Crystal	Space group	Theory	Remark	Result
RbAcZr2O6	Pmn21	HSE	-	calculated band gap 5.0 eV
GaRu4Ta3	Im-3m	r²SCAN	-	formation energy -0.4 eV/atom
half-Heusler NiSbZn	-	r²SCAN	-	volume 17 Å³/atom
Pt3Rb2S4	Fmmm	r²SCAN+rVV10	-	calculated Kane energy of the transition across the least direct gap 0.50 eV
Cu3Na3P2	P-3m1	an optimally tuned hybrid (PBE-based)	-	tuned share of exact exchange at short range 24.2 %; spread of the Wannier function that it's tuned on 3.44 Å²
Pd2O	Pn-3m	r²SCAN	-	formation energy -0.2 eV/atom
CrB-type AlHf	Cmcm	GGA-PBEsol	-	resistivity at 300 K of a square wire 8 nm wide 21.3 μΩ cm
Ac2IOs2	P-6m2	r²SCAN+rVV10	the magnetic order is undecided	largest atomic moment 0.30 μB; magnetisation 0.08 T; size of the spin polarisation at Fermi level 14 %; lead of parallel spins over the best other order 0.0 meV per magnetic atom